Cs$_2$MgCdBr$_6$ (Fm-3m) by r2SCAN+rVV10 => density ρ 4.60 g/cm3, energy above the lowest-energy combination of other phases 26 meV atom⁻¹, cohesive energy (E$_{coh}$) 3.04 eV atom⁻¹